At the DFT-r2SCAN level, HfN2Ti3 (Imma) shows a ΔE_f of -1.44 eV/atom.

According to r²SCAN+rVV10, TaWMo2Se8 (P-6m2) has a density of states N(E) averaged over approximately E_F ± 0.4 eV of 0.199 states/eV per atom.

According to DFT-HSE06, pyrochlore Ca2O7Ta2 (ε_[111] = +0.8%, uniaxial) has a computed direct band gap of 3.759 eV, a directionally averaged hole effective mass (harmonic mean) of 1.665 m_0, an E(ε) − E(0) of 0.659 meV/atom and a stress along the uniaxial loading direction (positive for tension) of 2.305 GPa.

At the r²SCAN-L level, IrCu (I41/amd) shows a density of states N(E) averaged over approximately E_F ± 0.2 eV of 0.974 states/eV per atom and an average electron speed at the Fermi level of 2.835 10⁵ m/s.

At the rVV10 level, C14H22Cl2Cu2N4O2 (P-1) (remark: without LO-TO splitting) shows a maximum zone-center phonon frequency (no LO-TO splitting) of 3173 cm⁻¹.

At the SCAN+rVV10 level, CoCu (R-3m) (under an applied pressure of 10 GPa) shows a magnetic moment of 0.87 μB/atom.

At the DFT-PBEsol level, AlIn5P5Sb (Pmm2) (ε_[100] = -2%, uniaxial) shows a mean atomic volume of 25.6 Å³ per atom.

According to DFT-r2SCAN, Al3Hf3NiPt2 (P-62m) ([0001] axis strained by +2.4%, remaining dimensions unchanged) has an avg. NN distance r_NN of 2.642 Å, a minimum first-shell distance around Hf of 2.804 Å and a d_max from Hf to its first coordination shell of 3.099 Å.